Calculated properties

The initial uptake of bis(ethylcyclopentadienyl)ruthenium after the inhibitor benzotriazole (100 Pa; a full layer wherever it stays) on bare Ru(0001) versus amorphous Si3N4 with 4.3 NH2 and 4.3 NH per nm² (precursor at 10 Pa) was studied in transition-state theory on optB88-vdW//r2SCAN+rVV10 (no better than guessing on published processes) (remark: r2SCAN+rVV10 missed its lab check on sticking probabilities; first steps on ideal surfaces, not a film's selectivity; one patch of a glass that a learned potential made; the slab has a lower form; this approach missed its lab check on selectivity; uptake on Ru(0001) may be too high; uptake on Si3N4 may be too low), where its log10 of the uptake rate on Ru(0001) over that on Si3N4 (150 °C) equals 69.6, its log10 of the uptake rate on Ru(0001) over that on Si3N4 (250 °C) equals 57.4 and its log10 of the uptake rate on Ru(0001) over that on Si3N4 (350 °C) equals 48.9.